Computed values

formula, space group, method, calculated width of the largest electronic gap close to EF [eV], calculated gap between the highest occupied and lowest unoccupied levels [eV], largest atomic spin magnetic moment [μB]
Au3NiKC6N6, P312, DD-RSH-CAM, 4.774, 4.774, 1.871